First-principles data

Compound & Space group & Case & Theory & E$_{surf}$ [J m⁻²] \\
\hline
senarmontite (antimony(III) oxide) & - & (1 1 1)-oriented surface & r2SCAN meta-GGA & 0.10 \\
La$_2$TiNbO$_3$N$_3$ & R3, no. 146 & (10$\bar{1}$4)-oriented surface & r2SCAN meta-GGA & 1.44 \\
Sr3V2O8 & R-3m & (10-11) surface, another cut & r2SCAN meta-GGA & 1.15 \\
VMo & Fd$\bar{3}$m, no. 227 & (3 3 1)-oriented surface & r2SCAN meta-GGA & 3.11 \\
V$_3$Te$_2$ & I4/mmm, no. 139 & (0 0 1)-oriented surface & r2SCAN+rVV10 & 0.23 \\
Y$_3$Zr$_2$N$_4$ & P$\bar{3}$m1, no. 164 & (02$\bar{2}$7)-oriented surface & r2SCAN+rVV10 & 1.46 \\
ZnGaAlAs$_2$Se & P3m1, no. 156 & (11$\bar{2}$2)-oriented surface & r2SCAN meta-GGA & 0.84 \\
As4Te4 & P21/c & (30-1) surface & r2SCAN+rVV10 & 0.26 \\
γ-triphosphorus pentanitride & Imm2, no. 44 & (1 0 0)-oriented surface & r2SCAN meta-GGA & 1.23 \\
VWFe$_6$ & P$\bar{6}$m2, no. 187 & (20$\bar{2}$1)-oriented surface & r2SCAN meta-GGA & 2.43 \\
Ti$_4$Fe$_{16}$AlSi$_{11}$ & I4/mmm, no. 139 & (1 0 0)-oriented surface, nonmagnetic calculation & r2SCAN meta-GGA & 2.58 \\
MgVSiO$_4$ & Imma, no. 74 & (1 0 0)-oriented surface & r2SCAN+U & 2.00 \\